According to r2SCAN+rVV10, HfO$_{2}$, tetragonal, S.G. P42/nmc, cation sites 6.25% Ba and 6.25% Mo (stress-free, one quasi-random Hf28Ba2Mo2O64 cell) (remark: not checked against measurements; the tetragonal cell is distorted, and is tetragonal only on average) has an ε$_{∞}$ (mean) of 4.85.